First-principles data

SmTc2Si2 in I4/mmm was studied in r2SCAN, where its atomic volume equals 17 Å3/atom.
Within r2SCAN, CsCl-type LaIn in Pm-3m is found to have an atomic volume of 31 Å3/atom.